Simulation summary

CH<sub>2</sub>CC adsorbed on Ru(0001) with an O precoverage of 3.9 nm⁻², 1.02 nm² cell by rev-vdW-DF2 => shortest interfacial C–Ru bond, adsorbate C to surface Ru 2.02 Å, maximum C-C bond length within the adsorbate 1.42 Å, C–H bond length in the adsorbate 1.10 Å